Computed values

1. HfNbS4 [P-6m2, hexagonal]: rVV10 lowest zone-centre optic mode frequency (negative when imaginary) 21.00 cm^-1